We ran r2SCAN+rVV10 on orthorhombic Al2GeSb2SiO12 in Cmm2, no. 35 and found that its CB to CB+1 separation ΔE at the CBM k-point is 1.62 eV, its closest approach in energy of the top valence band to the next lower band around the VBM is 0.52 eV, its smallest principal effective mass of holes is 1.26 m_0, its m_h* along the heaviest direction is 2.19 m_0, its magnitude of the exchange splitting of the valence band edge is 0.00 eV and its splitting between the top two valence bands at the VBM is 0.76 eV.
We ran r2SCAN+rVV10 on trigonal InAlTeO6 in P312, no. 149 and found that its CB to CB+1 separation ΔE at the CBM k-point is 4.52 eV, its closest approach in energy of the top valence band to the next lower band around the VBM is 0.08 eV, its smallest principal effective mass of holes is 1.99 m_0, its m_h* along the heaviest direction is 16.6 m_0, its magnitude of the exchange splitting of the valence band edge is 0.00 eV and its splitting between the top two valence bands at the VBM is 0.56 eV.
We ran r2SCAN+rVV10 on trigonal InSiAsO6 in P312, no. 149 and found that its CB to CB+1 separation ΔE at the CBM k-point is 3.71 eV, its closest approach in energy of the top valence band to the next lower band around the VBM is 0.11 eV, its smallest principal effective mass of holes is 1.56 m_0, its m_h* along the heaviest direction is 8.23 m_0, its magnitude of the exchange splitting of the valence band edge is 0.00 eV and its splitting between the top two valence bands at the VBM is 0.33 eV.
When Ge2SiO6 in Pnma is calculated with r2SCAN+rVV10, the CB to CB+1 separation ΔE at the CBM k-point is 1.65 eV, the closest approach in energy of the top valence band to the next lower band around the VBM is 0.00 eV, the smallest principal effective mass of holes is 1.55 m_0, the m_h* along the heaviest direction is 10.36 m_0, the magnitude of the exchange splitting of the valence band edge is 0.00 eV and the splitting between the top two valence bands at the VBM is 0.19 eV.
When tetragonal CsTbTeCl2 in P4/mbm, no. 127 is calculated with r2SCAN+rVV10, the CB to CB+1 separation ΔE at the CBM k-point is 0.00 eV, the closest approach in energy of the top valence band to the next lower band around the VBM is 0.00 eV, the smallest principal effective mass of holes is 0.48 m_0, the m_h* along the heaviest direction is 0.93 m_0, the magnitude of the exchange splitting of the valence band edge is 0.00 eV and the splitting between the top two valence bands at the VBM is 0.00 eV.
We ran r2SCAN+rVV10 on MgGeTeO6 in P-31c and found that its CB to CB+1 separation ΔE at the CBM k-point is 1.22 eV, its closest approach in energy of the top valence band to the next lower band around the VBM is 0.00 eV, its smallest principal effective mass of holes is 2.25 m_0, its m_h* along the heaviest direction is 14.39 m_0, its magnitude of the exchange splitting of the valence band edge is 0.00 eV and its splitting between the top two valence bands at the VBM is 0.13 eV.
When tetragonal HgBeS2 in I-42d, no. 122 is calculated with r2SCAN, the CB to CB+1 separation ΔE at the CBM k-point is 0.85 eV, the closest approach in energy of the top valence band to the next lower band around the VBM is 0.11 eV, the smallest principal effective mass of holes is 0.75 m_0, the m_h* along the heaviest direction is 0.99 m_0, the magnitude of the exchange splitting of the valence band edge is 0.00 eV and the splitting between the top two valence bands at the VBM is 0.16 eV.
When trigonal CdAs2O6 in P-31m, no. 162 is calculated with r2SCAN+rVV10, the CB to CB+1 separation ΔE at the CBM k-point is 2.94 eV, the closest approach in energy of the top valence band to the next lower band around the VBM is 0.00 eV, the smallest principal effective mass of holes is 1.50 m_0, the m_h* along the heaviest direction is 1.79 m_0, the magnitude of the exchange splitting of the valence band edge is 0.00 eV and the splitting between the top two valence bands at the VBM is 0.18 eV.
We ran r2SCAN on tetragonal Mg15ZnS16 in P-42m, no. 111 and found that its CB to CB+1 separation ΔE at the CBM k-point is 0.25 eV, its closest approach in energy of the top valence band to the next lower band around the VBM is 0.00 eV, its smallest principal effective mass of holes is 1.75 m_0, its m_h* along the heaviest direction is 1.92 m_0, its magnitude of the exchange splitting of the valence band edge is 0.00 eV and its splitting between the top two valence bands at the VBM is 0.00 eV.
When orthorhombic GaAsO4 in Imma, no. 74 is calculated with r2SCAN+rVV10, the CB to CB+1 separation ΔE at the CBM k-point is 1.89 eV, the closest approach in energy of the top valence band to the next lower band around the VBM is 0.00 eV, the smallest principal effective mass of holes is 0.97 m_0, the m_h* along the heaviest direction is 12.4 m_0, the magnitude of the exchange splitting of the valence band edge is 0.00 eV and the splitting between the top two valence bands at the VBM is 0.14 eV.
When monoclinic ScAsO4 in P21/c, no. 14 is calculated with r2SCAN+rVV10, the CB to CB+1 separation ΔE at the CBM k-point is 1.05 eV, the closest approach in energy of the top valence band to the next lower band around the VBM is 0.40 eV, the smallest principal effective mass of holes is 1.36 m_0, the m_h* along the heaviest direction is 4.05 m_0, the magnitude of the exchange splitting of the valence band edge is 0.00 eV and the splitting between the top two valence bands at the VBM is 0.42 eV.
We ran r2SCAN+rVV10 on monoclinic CsKAgNbS4 in C2/c, no. 15 and found that its CB to CB+1 separation ΔE at the CBM k-point is 0.07 eV, its closest approach in energy of the top valence band to the next lower band around the VBM is 0.00 eV, its smallest principal effective mass of holes is 0.88 m_0, its m_h* along the heaviest direction is 42.57 m_0, its magnitude of the exchange splitting of the valence band edge is 0.00 eV and its splitting between the top two valence bands at the VBM is 0.13 eV.